Simulation summary

With SG4, we obtain for Zr2RuRh (Fm-3m) a density of states within about 0.2 eV of the Fermi level of 0.757 states/eV per atom, a mean Fermi velocity of 3.906 10⁵ m/s, a shear modulus (Hill average) of 45.31 GPa, a Young's modulus (Hill average) of 125.9 GPa, an elastic constant C11 of 227.4 GPa and an elastic constant C12 of 169.2 GPa.
With TM, we obtain for Sr3CuAg2As3 (#155) (at 6 GPa) a density of states within about 0.2 eV of the Fermi level of 0.197 states/eV per atom.
With r²SCAN+SOC, we obtain for η-AuSn4 (Ccce) (+0.8% uniaxial strain along [001]) a density of states within about 0.2 eV of the Fermi level of 0.413 states/eV per atom, an energy relative to the unstrained cell of 0.372 meV/atom and a uniaxial stress, positive in tension of 0.589 GPa.
Calculations on WPd2 (#71) (+2% (001) biaxial strain) with AM05 yield a density of states within about 0.2 eV of the Fermi level of 0.580 states/eV per atom, a mean Fermi velocity of 5.022 10⁵ m/s, an energy relative to the unstrained cell of 18.43 meV/atom and a mean in-plane stress, positive in tension of 9.988 GPa.
With DFT-PBEsol, we obtain for Zr2TaSiC4 (#156) ((11-20) biaxial strain, ε∥ = +3%, ε⊥ = 0) a density of states within about 0.2 eV of the Fermi level of 0.414 states/eV per atom, an energy relative to the unstrained cell of 29.98 meV/atom and a mean in-plane stress, positive in tension of 10.67 GPa.
Calculations on CaNbP (#129) (at the lattice parameters of CaZrP) with OFR2 yield a density of states within about 0.2 eV of the Fermi level of 0.901 states/eV per atom.
Calculations on PdAuIn2 (P-3m1) with DFT-PBEsol yield a density of states within about 0.2 eV of the Fermi level of 0.410 states/eV per atom, a mean Fermi velocity of 9.445 10⁵ m/s, a shear modulus (Hill average) of 15.39 GPa, a Young's modulus (Hill average) of 43.93 GPa, an elastic constant C11 of 105.0 GPa and an elastic constant C12 of 100.1 GPa.
Calculations on PdPtBr6 (R-3) with DFT-PBEsol (remark: doubtful: a missing or small moment may come from starting with too little spin, or none) yield a density of states within about 0.2 eV of the Fermi level of 0.719 states/eV per atom.